First-principles data

[r²SCAN ΔSCF on r²SCAN+rVV10 geometries] bare tetragonal W2N(001), of the β-Mo2N type, surface W atom (bonded to 2 N; 0.4 Å below the surface's top heavy atom; one of 8 alike) (remark: its lab check passed, but had no case like this; the surface is metastable, as it has a lower form; its calibration, in a metal, may not carry over): W 4f7/2 binding energy (referenced to the Fermi level, calibrated to one measured line) = 31.75 eV
[r²SCAN] Th at the Ir(111)/N-terminated wurtzite AlN(0001̄) coincidence interface, area per solute 0.77 nm², supercell with 4:3 surface cells, rotation angle 30°, in-plane strains in AlN of 1% and 1% (remark: not checked against measurements; an idealized interface, with no sites tried inside the AlN): surface segregation energy, substitutional solute in bulk Ir to the Ir fracture surface, negative if bound = -6.53 eV
[r²SCAN + Boltzmann transport with electron-phonon scattering] W2NiB2 (Immm), axes a < b < c (remark: this method missed its lab check on Hall coefficients for a constant mean free path): initial slope dρ_H/dB of the ordinary Hall resistivity for B ∥ a at 295 K (negative if electron-like) = 15.8 ×10⁻¹⁰ m³/C, 295 K ordinary Hall coeff. (low field, B along b, − for electrons, + for holes) = -3.30 ×10⁻¹⁰ m³/C, normal Hall coefficient at 295 K in a weak magnetic field parallel to c (negative for n-type conduction) = 8.59 ×10⁻¹⁰ m³/C, orientation-averaged normal Hall coefficient at 295 K (low field, negative for n-type conduction) = 7.02 ×10⁻¹⁰ m³/C, lattice-scattering-limited Hall mobility at 295 K based on averages over directions = 30 cm2/V·s
[binary-encounter-Bethe (BEB) theory on Hartree-Fock orbitals with an ωB97M-V threshold] gaseous GaEt2Cl, name: chlorodiethylgallium (remark: not checked against measurements): total electron-impact ionization cross section at the peak = 17.2 Å², electron kinetic energy at the ionisation cross-section peak (E_peak) = 74 eV
[RPBE//r²SCAN+rVV10] H-precovered Si₀.₅Ge₀.₅(001)-(2×1), reaction site excepted, under −2.0% epitaxial strain to match Si, reaction Si2H6(g) → SiH3* + SiH3* (dissociative adsorption) at the two atoms of one dimer (bare Si and bare Si), lateral cell area of 2.36 nm² (remark: not checked against measurements; one random arrangement of the alloy): energy of adsorption before reaction, with negative values for bound states = 0.16 eV, reaction energy relative to the separated reactants = -1.79 eV
[r²SCAN] amorphous In-Ga-Zn oxide (In:Ga:Zn = 1:1:2), Zn atom (bonded to 4 O; 2.87 Å from the defect) at an O vacancy holding one H (charge +1; as H on metal; the missing O was bonded to 1 In, 1 Ga and 2 Zn; nearest metals Zn at 1.6 Å, In at 2.0 Å, Ga at 2.5 Å, Zn at 3.1 Å and Zn at 3.3 Å) (remark: not checked against measurements; a learned potential made the glass; includes a lasting rearrangement of the glass; without the cell's charged background, about 0.2 eV higher per unit of positive charge; with the core hole its sign may differ): initial-state Zn 1s core-level binding energy shift relative to the Zn average in the defect-free film = 0.48 eV, initial-state contribution to the Zn 1s binding energy shift, referenced to the same atom with no defect present = -0.09 eV
[PBE0-D3(BJ)//ωB97X-D3(BJ)] gas-phase reaction MoOF4 + SiCl(OSiH3)3 → Mo(OSi(OSiH3)3)ClF4, second reactant: a molecular model of a chloride; surface modeled: silica (remark: not checked against measurements): enthalpy of the singlet transition state relative to the separated reactants at 298 K = 108.1 kJ mol⁻¹
[PBEsol on r²SCAN geometries] Pt (Fm3̄m), 1/6[112̄](111) slip, biaxially stretched by 2% in the plane (remark: not checked against measurements): unstable stacking energy, atoms relaxed only perpendicular to the fault plane = 412 mJ/m², generalized stacking fault energy (GSFE) at the end of the slip path, relaxed only normal to the fault plane = 383 mJ/m²
[RPBE//r²SCAN+rVV10] a-InGaZnO₄ surface with an areal OH density of 6.9 × 10¹⁴ cm⁻², reaction O-H* + InCl3 → O-InCl2* + HCl (first ligand exchange), lateral cell size 1.16 nm² (remark: r2SCAN+rVV10 missed its lab check on barriers; a lower path may exist; one patch of a glass that a learned potential made): reaction barrier with respect to the adsorbed initial state = 1.07 eV, saddle-point energy relative to the reactant asymptote = 0.42 eV, transition-state energy relative to the adsorbed products = 0.07 eV, overall ΔE‡ including the desorption step (greatest rise from any state to any that follows it) = 1.07 eV
[RPBE on rescaled rev-vdW-DF2 geometries] single silver solute atom on a substitutional site 4.0 Å below the (110) surface of rhodium (remark: the same calculation in rev-vdW-DF2 missed its lab check on pure metals): formation energy of substitutional Ag on the Rh site (referenced to the elemental solids) = 1.06 eV, solute segregation energy (zero at the corresponding site 5.2 Å deep, negative where this site is more stable) = -0.05 eV
[HSE06-D3(BJ)//r²SCAN+rVV10] amorphous SiO₂ with a methylated surface, used as a model of SiOCH, having 2.8 Si-CH₃ and 1.4 OH per square nanometer, ethanethiol adsorbed, slab cell with a surface area of 1.45 nm² (remark: not checked against measurements; one patch of a glass that a learned potential made; the slab may have a lower form): adsorption energy of the intact molecule, negative when bound = -0.71 eV
[r²SCAN] amorphous oxide with a metal composition of In:Ga:Zn = 2:2:1, O atom (bonded to 1 In and 3 Ga at 1.85 to 2.36 Å), defect-free quenched configuration #5 (remark: such values missed their lab check; a learned potential made the glass): nuclear quadrupole coupling constant C_Q of ¹⁷O = 2.94 MHz, ηQ = 0.70
[PBE0-D3(BJ)/SMD//B3LYP-D4] the aqueous cleavage of the Ge-Ge bond of Ge(GeH3)F2-GeH3 (a cluster model of germanium) by HF, 3 further explicit waters, etchant at 1 mol/L, direct path with no adduct (remark: this method missed its lab check; the change with temperature is unreliable; ωB97M-V's barriers for Ge and SiGe are far above those from measured etch rates): log10(k_Eyring/s⁻¹) per bond at 80 °C with 1 mol/L etchant = -10.6
[ωB97M-V/SMD//B3LYP-D4] HCl + Ge(OH)₃(SGeH₃) → GeCl(OH)₃ + SH(GeH₃) (in water), undissociated solutes at 1 mol L⁻¹ in pure water, no explicit solvent molecules (remark: checked against only a few measurements): reaction Gibbs energy ΔrG at 25 °C = -24.4 kJ mol⁻¹, electronic reaction energy = -14.5 kJ mol⁻¹
[rev-vdW-DF2//r²SCAN+rVV10] clean (111) facet of Cu, reaction Mo(NMe2)4 → Mo(NMe2)3* + NMe2* (Mo(NMe2)4 = tetrakis(dimethylamido)molybdenum), slab cell with a surface area of 0.88 nm² (remark: r2SCAN+rVV10 missed its lab check on barriers; crowded by its periodic images; the saddle may be that of another motion): reaction barrier from the adsorbed state = 0.55 eV, ΔE‡ relative to the separated reactants = -0.65 eV
[PBEsol on HSE06 geometries] amorphous HfO₂ on an amorphous InGa₃Zn₂O₈ substrate, O vacancy (charge +2; 5.8 Å into the amorphous HfO2 from the interface; nearest its centre are O at 2.1 Å, Hf at 2.2 Å and O at 2.4 Å) in a stack (remark: atoms' shifts narrowly missed their lab check; one small model of the interface): initial-state O 1s BE with the defect minus that without it, for one atom 2.1 Å from the defect center = 0.54 eV, initial-state Hf 4f BE with the defect minus that without it, for one atom 2.2 Å from the defect center = 0.46 eV, initial-state O 1s core-level shift (CLS) in binding energy due to the defect for a single atom at 2.4 Å from its centre (lower in value of 2 inequivalent sites there) = 0.34 eV, initial-state contribution to the defect-induced O 1s binding-energy shift ΔEB of an individual atom 2.4 Å from the defect center (algebraically higher of 2 distinct shifts at that distance) = 0.61 eV, initial-state Hf 4f core-level shift (CLS) in binding energy due to the defect for a single atom at 2.6 Å from its centre (lower in value of 2 inequivalent sites there) = 0.13 eV, initial-state contribution to the defect-induced Hf 4f binding-energy shift ΔEB of an individual atom 2.6 Å from the defect center (algebraically higher of 2 distinct shifts at that distance) = 0.42 eV